Simulation summary

orthorhombic Ag2ClBr (010) surface (Fmm2, no. 42), 11.8 Å thick film; DFT (r2SCAN); ionization energy: 6.39 eV
tetragonal SnLa5Te4 (100) surface (I4/m, no. 87), 10.2 Å thick film; DFT (r2SCAN); calculated band gap: 0.00 eV